First-principles data

ωB97M-V//ωB97X-D3(BJ) run on gas-phase dissociation GeH2(iBu)⁻ → GeH2⁻ + iBu (remark: not checked against measurements) finished: fragmentation energy at 0 K = 2.50 eV
ωB97M-V//ωB97X-D3(BJ) run on gas-phase dissociation InMe(SiMe3)⁺ → InMe + SiMe3⁺ (remark: not checked against measurements) finished: fragmentation energy at 0 K = 1.83 eV
harmonic transition-state theory on rev-vdW-DF2 run on elementary step Ti(CH3NCH2)* → Ti* + CH3NCH2* on the Si/Ti-terminated Ti5Si3(0001) slab (remark: this method missed its lab check on barriers; the program warned about an electronic state) finished: log10 of the reverse reaction rate per site in s⁻¹ at unit coverages and 300 °C = 9.8
rev-vdW-DF2//r²SCAN+rVV10 run on a-Si3N4 with an areal density of 4.3 per nm² for NH2 and 4.3 per nm² for NH, reaction [C4H8O]* + Ru(chd)(CO)3 → [C4H8O]Ru(chd)(CO)2* + CO (Ru(chd)(CO)3 = tricarbonyl(1,3-cyclohexadiene)ruthenium) at a full inhibitor layer of butanal (bound by butanal → C4H8O*; 0.9 per nm²), A = 1.16 nm² per cell (remark: not checked against measurements; a structure isn't fully relaxed; from a constrained structure, not a true saddle; its edge-sharing tetrahedra may be unusually reactive; one patch of a glass that a learned potential made; the slab has a lower form) finished: apparent activation energy relative to the separated reactants = 3.28 eV, surface reaction barrier starting from the adsorbed state = 3.98 eV
CCSD(T)//ωB97X-D3(BJ) run on the gas-phase ion-pair formation e⁻ + GaMeI2 → GaMeI⁺ + I⁻ + e⁻ (remark: not checked against measurements) finished: thermochemical onset at 0 K = 6.82 eV
HSE06 on r²SCAN geometries run on SiC in P63mc, interstitial Si at the Si core of the basal 30° Shockley partial, 4H polytype, Burgers vector 1/3⟨1-100⟩, line along ⟨11-20⟩, glide plane (0001), core structure: glide set, with its core atoms paired along the line, one defect per 12.3 Å of line (remark: not checked against measurements) finished: lowest-formation-energy charge state in the dislocation core, E_F at midgap = 1 e, thermodynamically stable defect charge state in bulk, midgap Fermi level = 2 e, charge transition level ε(+2/+1) at the dislocation core, relative to the bulk VBM = 1.47 eV, charge transition level ε(+1/0) at the dislocation core, relative to the bulk VBM = 1.62 eV, ε(+3/+2) − E_VBM in the bulk = 0.87 eV, ε(+2/0) − E_VBM in the bulk = 2.17 eV
ωB97M-V//ωB97X-D3(BJ) run on breakup of the free negative ion InH(OH)2⁻ into In(OH)2 and H⁻ fragments (remark: not checked against measurements) finished: fragmentation energy at 0 K = 3.00 eV
DFT (r2SCAN) run on silicon (Si), complex of aluminum on a lattice site and the sodium interstitial, ground-state structure at each charge state q finished: lowest principal value of the force dipole tensor at defect charge q = 0 (positive when it dilates the crystal) = 11.1 eV, middle principal value of the elastic dipole tensor P_ij at q = 0 (positive = expands the crystal) = 11.1 eV, P_1 in the 0 charge state (elastic dipole principal values ordered P_1 ≥ P_2 ≥ P_3, positive for dilatation of the crystal) = 12.3 eV
scalar-relativistic r²SCAN run on isolated He⁰–Cu⁰ atom pair, most stable electronic state found finished: highest occupied one-electron energy level at an internuclear separation of 0.6 Å = -3.62 eV, highest occupied one-electron energy level at an internuclear separation of 0.7 Å = -3.71 eV, highest occupied one-electron energy level at an internuclear separation of 0.8 Å = -3.80 eV, highest occupied one-electron energy level at an internuclear separation of 0.9 Å = -3.88 eV, highest occupied one-electron energy level at an internuclear separation of 1 Å = -3.95 eV, highest occupied one-electron energy level at an internuclear separation of 1.1 Å = -4.04 eV
RPBE//rev-vdW-DF2 run on Ni(cyclo[CCHCHCHCH])(NO)* → Ni(NO)* + cyclo[CCHCHCHCH]* on the Al/Ni-terminated NiAl(110) surface (remark: the barrier may be too low, as DFT didn't follow the whole path; DFT didn't follow the whole path) finished: energy barrier for the surface reaction from the adsorbed initial state = 1.60 eV
ωB97M(2)//PBE0-D3(BJ) run on the gas-phase reaction ZnMe(NEtMe) → ZnMe + NEtMe (remark: not checked against measurements) finished: DH_298 (bond dissociation enthalpy) = 305.0 kJ/mol
ωB97M(2)//PBE0-D3(BJ) run on the gas-phase reaction Al(dmap)Cl2 → Al(CH3)Cl2 + CH3N(CH3)CH2CHO, dmap: 1-dimethylamino-2-propoxide (remark: not checked against measurements) finished: reaction enthalpy at 298 K = 301.8 kJ/mol
r²SCAN+rVV10 run on unsupported 2-cation-layer slab model of the (11-20) surface of α-Ga2O3 (corundum, R-3c), Miller indices referred to a 5.0 × 5.0 × 13.4 Å cell, clean surface (remark: not checked against measurements; it may have no barrier to the lower form; only metastable) finished: mean cation–anion bond length in cation layer 1 (numbered from the surface, average of the two faces) = 1.942 Å
r²SCAN+rVV10 run on clean Cu(111), Cl atom (in Cl2OP; bonded to P, and to Cu of the surface) of reacted POCl3 (split into Cl2OP (on Cu) and Cl (on Cu)), areal coverage of 1.14 per square nanometer (remark: other products may be lower) finished: length of the Cl–P bond = 2.18 Å, interatomic distance of the Cl-Cu bond (adsorbate to substrate) = 2.54 Å, vertical offset Δz from the highest non-H atom of the pre-adsorption surface = 2.5 Å
PBE0-D3(BJ)//ωB97X-D3(BJ) run on ion-pair production in the gas phase (e + PtBr2(CO)2 → CO⁺ + PtBr2(CO)⁻ + e) (remark: not checked against measurements) finished: thermochemical onset at 0 K = 12.65 eV
harmonic transition-state theory on rev-vdW-DF2 run on CoH(PF3)3* → Co(PF3)3* + H* on Al/Co-terminated CoAl(110) (remark: this method missed its lab check on barriers; the program warned about an electronic state; a reactant or product has no intact minimum) finished: log10 of the reverse reaction rate per site in s⁻¹ at unit coverages and 300 °C = 9.2
TASK run on near-interface oxygen vacancy in a-HfO2/a-Al2O3, 1.7 Å deep in the a-HfO2 layer measured from interface 2, bonded to 1 Al and 2 Hf (remark: one site in one model; the glass itself may hold the carrier; includes a wider rearrangement of the stack; the carrier is trapped on other atoms nearby; not converged with the cell's size; the same calculation in HSE06 missed its lab check) finished: E(+1/0) − E_V, with E_V of amorphous HfO2 = 4.80 eV
rev-vdW-DF2//r²SCAN+rVV10 run on bare Mo(110), reaction C3H7Si* → C3H7* + Si* at a full inhibitor layer of trichloro(propyl)silane (bound by Si(nPr)Cl3 → SiC3H7* + 3 Cl*; 2.0 per nm²), 1.54 nm² cell (remark: r2SCAN+rVV10 missed its lab check on layers' densities and losses; other bonds change too) finished: activation energy = 1.82 eV
DFT (r2SCAN) run on amorphous indium zinc oxide with an atomic In:Zn ratio of 1:5, 78 O atoms, quenched, defect-free, sample ID 2 (remark: not checked against measurements; a learned potential made the glass) finished: O 1s XPS binding energy shift from the all-O average (initial-state approximation, mean of the 8 sites bonded to 2 In and 2 Zn) = 0.04 eV, O 1s XPS binding energy shift from the all-O average (initial-state approximation, mean of the 35 sites bonded to 1 In and 3 Zn) = 0.09 eV, mean O 1s core-level binding-energy shift in the initial-state approximation for the 28 sites bonded to 4 Zn, with respect to the mean of all O sites = -0.08 eV
rev-vdW-DF2 run on OH-covered Si-terminated CoSi2(111), in-plane cell area 1.12 nm² (remark: not checked against measurements; the surface itself rearranges; may be far too high, as forms that rebuild the surface were set aside) finished: E_f per adsorbate at 17.9 nm⁻² (average, referenced to H2O(g) and H2(g)) = -0.74 eV
HSE06-D3(BJ)//r²SCAN+rVV10 run on amorphous Ta2O5 with 4.7 OH/nm², reaction O-H* + Ru(EtCp)(NC4H4) → O-Ru(EtCp)* + pyrrole (Ru(EtCp)(NC4H4) = (ethylcyclopentadienyl)(pyrrolyl)ruthenium), A = 1.27 nm² per cell (remark: r2SCAN+rVV10 missed its lab check on barriers; a lower path may exist; one patch of a glass that a learned potential made; the slab has a lower form) finished: surface reaction barrier starting from the adsorbed state = 1.44 eV, apparent activation energy relative to the separated reactants = -0.74 eV
B2GP-PLYP-D3(BJ)//ωB97X-D3(BJ) run on gas-phase dissociative electron attachment e⁻ + F2 → F⁻ + F, parent molecule: fluorine (remark: not checked against measurements) finished: thermochemical onset at 0 K = -2.03 eV
r²SCAN+rVV10 run on thiophene adsorbed on W(110), with half a layer of O in threefold hollows (2×1), 0.88 intact molecules per nm² finished: deformation energy of the substrate = 0.14 eV, adsorbate distortion energy = 0.02 eV, interaction energy of the deformed adsorbate and surface = -0.96 eV, non-local dispersion part of the adsorption energy = -0.47 eV
r²SCAN+rVV10 run on HfF4 (100) surface, reaction Hf(HCOO)2* + F* + HCOOH(g) → Hf(HCOO)3* + HF(g) at a top Hf atom (originally bonded to 6 F), surface area of 1.52 nm² per cell (remark: not checked against measurements) finished: reaction energy of ligand uptake = -0.52 eV
rev-vdW-DF2 run on SiCl4 on clean Ru(0001), 0.99 intact molecules per nm² (remark: the same calculation in r2SCAN+rVV10 missed its lab check; at best metastable, as a reacted form is lower in r2SCAN+rVV10) finished: adsorbate binding energy E_b (more negative = stronger binding) = -0.60 eV
ωB97X-D3(BJ) run on gaseous Sn(OMe), name: methoxotin finished: zero-point vibrational energy (ZPVE) = 1.117 eV, lowest harmonic frequency = 116 cm-1, highest harmonic vibrational frequency = 3091 cm-1
optB88-vdW//r²SCAN+rVV10 run on bare a-Al2O3, inhibitor layer of aniline (bound by aniline → C6H6N* + H*), A = 1.11 nm² per cell (remark: r2SCAN+rVV10 missed its lab check on layers' densities and losses; one patch of a glass that a learned potential made) finished: saturation uptake per unit area, until sites run out or further molecules gain over 0.7 eV less than the first = 2.7 molecules per nm²
r²SCAN+rVV10 run on (101) face of low cristobalite (SiO2) bearing 4.9 F atoms per nm², etch step (*O)SiF3 + FNO(g) → *ONO + SiF4(g) (FNO breaking the last Si-O back bond; once the site has reacted with 2 HF), simulation cell of 1.63 nm² finished: newly formed O–N bond distance in the product state = 1.64 Å
DFT (r2SCAN) run on a-InGaZnO (In:Ga:Zn = 1:1:2), In atom (bonded to 5 O; to 6 O without the defect; 2.78 Å from the defect) at an O vacancy holding two H (charge +2; as one H on metal and a hydroxyl; the missing O was bonded to 3 In and 1 Zn; nearest metals Zn at 1.9 Å, In at 2.0 Å, In at 2.3 Å, In at 2.9 Å and Zn at 3.7 Å) (remark: such values missed their lab check, which had only other elements; a learned potential made the glass) finished: ¹¹⁵In NMR quadrupolar coupling parameter C_Q = -124 MHz, asymmetry parameter η of the electric field gradient tensor = 0.61
RPBE//rev-vdW-DF2 run on atomic P adsorbed on Si-terminated IrSi(011) (axes b < a < c), in-plane cell area 1.57 nm² (remark: not checked against measurements; the surface itself rearranges; lies above a mixture of thinner and denser layers in rev-vdW-DF2) finished: E_f per adsorbate at 11.4 nm⁻² (average, referenced to PH3(g) and H2(g)) = -0.40 eV
HSE06 ΔSCF run on Hf0.5Zr0.5O2/SiO2 on Si(001), Si atom (bonded to 4 O at 1.61 to 1.64 Å; 2.9 Å into the amorphous SiO2 from the Si/SiO2 interface at the channel's upper face) in a stack (remark: atoms' shifts narrowly missed their lab check; one small model of the interface; the frozen core made Si's shifts 12% too large in test molecules; includes this model's interface dipole) finished: silicon 2p binding energy minus its average over the interior of the Si layer = 3.96 eV
rev-vdW-DF2 run on ZnCl on Ni(111) finished: total net Bader charge summed over the adsorbate atoms = 0.06 e, adsorbate-induced work function change, one adsorbate per 0.85 nm² = 0.94 eV, largest harmonic frequency of the adsorbed species = 408 cm-1